First-principles data

crystal & functional & remark & result \\
\hline
a single W adatom at a close-packed step of V(110) & transition-state theory on PBEsol & the same calculation in r2SCAN+rVV10 missed its lab check on barriers; the adatom is metastable, as it's lower once it enters or rearranges the surface; the prefactor is assumed, and may be tenfold off & per-path rate constant for interlayer exchange down the step at 25 °C 1.4e+10 s⁻¹; per-path rate constant for interlayer exchange down the step at 100 °C 3.7e+10 s⁻¹ \\
single Al atom adsorbed at the B step edge (triangular microfacet) of Ru(0001) & transition-state theory on r2SCAN+rVV10 with PBEsol's prefactor & this method missed its lab check on barriers; the program warned about an electronic state; the slab's magnetism may be an artefact; the prefactor is assumed, and may be tenfold off & per-path rate constant for interlayer exchange down the step at 25 °C 350 s⁻¹; per-path rate constant for interlayer exchange down the step at 100 °C 36000 s⁻¹; per-path rate constant for interlayer exchange down the step at 250 °C 7.2e+06 s⁻¹; per-path rate constant for interlayer exchange down the step at 400 °C 1.4e+08 s⁻¹ \\
a single Al adatom at an A step (with a square microfacet), with Zn in every second site of its edge, of Al(111) & transition-state theory on RPBE with r2SCAN+rVV10's prefactor & the same calculation in r2SCAN+rVV10 missed its lab check on barriers; the adatom is metastable, as it's lower once it enters or rearranges the surface; the added element's arrangement is assumed; the prefactor is assumed, and may be tenfold off; only a scale, as the barrier is under 3 kT & per-path rate constant for interlayer exchange down the step at 25 °C 3e+12 s⁻¹; per-path rate constant for interlayer exchange down the step at 100 °C 3e+12 s⁻¹; per-path rate constant for interlayer exchange down the step at 250 °C 2.9e+12 s⁻¹; per-path rate constant for interlayer exchange down the step at 400 °C 2.9e+12 s⁻¹ \\
a single Ru adatom at a close-packed step of Ni(100) & transition-state theory on r2SCAN+rVV10 with RPBE's prefactor & this method missed its lab check on barriers; the adatom is metastable, as it's lower once it enters or rearranges the surface; the prefactor is assumed, and may be tenfold off & per-path rate constant for interlayer exchange down the step at 25 °C 1.0 s⁻¹; per-path rate constant for interlayer exchange down the step at 100 °C 320 s⁻¹; per-path rate constant for interlayer exchange down the step at 250 °C 230000 s⁻¹; per-path rate constant for interlayer exchange down the step at 400 °C 8.8e+06 s⁻¹ \\
single hafnium adatom at an A-type step, with its square microfacet, on Pt(111) & transition-state theory on r2SCAN+rVV10 with PBEsol's prefactor & this method missed its lab check on barriers; the adatom is metastable, as it's lower once it enters or rearranges the surface; the slab's magnetism may be an artefact; the prefactor is assumed, and may be tenfold off; only a scale, as the barrier is under 3 kT & per-path rate constant for interlayer exchange down the step at 25 °C 6.8e+11 s⁻¹; per-path rate constant for interlayer exchange down the step at 100 °C 8.7e+11 s⁻¹; per-path rate constant for interlayer exchange down the step at 250 °C 1.2e+12 s⁻¹; per-path rate constant for interlayer exchange down the step at 400 °C 1.3e+12 s⁻¹ \\
a single Pt adatom at a B step (with a triangular microfacet) of Pd(111) & transition-state theory on r2SCAN+rVV10 with PBEsol's prefactor & this method missed its lab check on barriers; the adatom is metastable, as it's lower once it enters or rearranges the surface; the slab's magnetism may be an artefact; the prefactor is assumed, and may be tenfold off; only a scale, as the barrier is under 3 kT & per-path rate constant for interlayer exchange down the step at 400 °C 1.2e+11 s⁻¹ \\
single Cu atom adsorbed at the B step edge (triangular microfacet) of Zn(0001) & transition-state theory on r2SCAN+rVV10 & this method missed its lab check on barriers; the prefactor is assumed, and may be tenfold off; only a scale, as the barrier is under 3 kT & per-path rate constant for interlayer exchange down the step at 25 °C 9.1e+11 s⁻¹; per-path rate constant for interlayer exchange down the step at 100 °C 1.1e+12 s⁻¹; per-path rate constant for interlayer exchange down the step at 250 °C 1.4e+12 s⁻¹; per-path rate constant for interlayer exchange down the step at 400 °C 1.6e+12 s⁻¹ \\
single molybdenum adatom at an A-type step, with its square microfacet, on Zr(0001) & transition-state theory on PBEsol & the same calculation in r2SCAN+rVV10 missed its lab check on barriers; the prefactor is assumed, and may be tenfold off; only a scale, as the barrier is under 3 kT & per-path rate constant for interlayer exchange down the step at 25 °C 2.3e+11 s⁻¹; per-path rate constant for interlayer exchange down the step at 100 °C 4e+11 s⁻¹; per-path rate constant for interlayer exchange down the step at 250 °C 7.7e+11 s⁻¹; per-path rate constant for interlayer exchange down the step at 400 °C 1.1e+12 s⁻¹ \\
single In atom adsorbed at the B step edge (triangular microfacet) of Rh(111) & transition-state theory on RPBE with PBEsol's prefactor & the same calculation in r2SCAN+rVV10 missed its lab check on barriers; the prefactor is assumed, and may be tenfold off & per-path rate constant for interlayer exchange down the step at 25 °C 2.9 s⁻¹; per-path rate constant for interlayer exchange down the step at 100 °C 630 s⁻¹; per-path rate constant for interlayer exchange down the step at 250 °C 290000 s⁻¹; per-path rate constant for interlayer exchange down the step at 400 °C 8.7e+06 s⁻¹ \\
single titanium adatom at an A-type step, with its square microfacet, on Ag(111) & transition-state theory on r2SCAN+rVV10 & this method missed its lab check on barriers; the adatom is metastable, as it's lower once it enters or rearranges the surface; the prefactor is assumed, and may be tenfold off & per-path rate constant for interlayer exchange down the step at 25 °C 9.3e+08 s⁻¹; per-path rate constant for interlayer exchange down the step at 100 °C 4.3e+09 s⁻¹; per-path rate constant for interlayer exchange down the step at 250 °C 2.4e+10 s⁻¹; per-path rate constant for interlayer exchange down the step at 400 °C 6.3e+10 s⁻¹ \\
single Hf atom adsorbed at the B step edge (triangular microfacet) of Ir(111) & transition-state theory on r2SCAN+rVV10 & this method missed its lab check on barriers; the program warned about an electronic state; the prefactor is assumed, and may be tenfold off & per-path rate constant for interlayer exchange down the step at 25 °C 11 s⁻¹; per-path rate constant for interlayer exchange down the step at 100 °C 2100 s⁻¹; per-path rate constant for interlayer exchange down the step at 250 °C 780000 s⁻¹; per-path rate constant for interlayer exchange down the step at 400 °C 2.1e+07 s⁻¹ \\
single Ag atom adsorbed at the B step edge (triangular microfacet) of Mg(0001) & transition-state theory on PBEsol with r2SCAN+rVV10's prefactor & the same calculation in r2SCAN+rVV10 missed its lab check on barriers; the adatom is metastable, as it's lower once it enters or rearranges the surface; the prefactor is assumed, and may be tenfold off; only a scale, as the barrier is under 3 kT & per-path rate constant for interlayer exchange down the step at 25 °C 1.1e+12 s⁻¹; per-path rate constant for interlayer exchange down the step at 100 °C 1.1e+12 s⁻¹; per-path rate constant for interlayer exchange down the step at 250 °C 1.2e+12 s⁻¹; per-path rate constant for interlayer exchange down the step at 400 °C 1.2e+12 s⁻¹ \\
single Zn adatom at a close-packed step of Au(100) & transition-state theory on PBEsol with r2SCAN+rVV10's prefactor & the same calculation in r2SCAN+rVV10 missed its lab check on barriers; the prefactor is assumed, and may be tenfold off & per-path rate constant for interlayer exchange down the step at 25 °C 4100 s⁻¹; per-path rate constant for interlayer exchange down the step at 100 °C 280000 s⁻¹; per-path rate constant for interlayer exchange down the step at 250 °C 3.4e+07 s⁻¹; per-path rate constant for interlayer exchange down the step at 400 °C 5e+08 s⁻¹ \\
a single Cr adatom at an A step (with a square microfacet) of Co(0001) & transition-state theory on RPBE & the same calculation in r2SCAN+rVV10 missed its lab check on barriers; functionals disagree on its spin; the prefactor is assumed, and may be tenfold off & per-path rate constant for interlayer exchange down the step at 25 °C 17000 s⁻¹; per-path rate constant for interlayer exchange down the step at 100 °C 720000 s⁻¹; per-path rate constant for interlayer exchange down the step at 250 °C 5e+07 s⁻¹; per-path rate constant for interlayer exchange down the step at 400 °C 5.3e+08 s⁻¹ \\